We ran r2SCAN+rVV10 on C$_{16}$H$_{16}$N$_{2}$O (space group P2$_{1}$) and found that its volume is 9.2 Å³ per atom.

We ran r2SCAN+rVV10 shifted to the HSE06 gap on C10H11N3O4 (space group P-1) and found that its onset of direct absorption at 1 per μm is 3.98 eV, its calculated onset above band gap is 0.07 eV, its onset of direct absorption at 10 per μm is 3.98 eV, its direct absorption at 589 nm is 0.00 per μm and its efficiency of an ideal solar cell 0.5 μm thick by direct absorption is 0.0 %.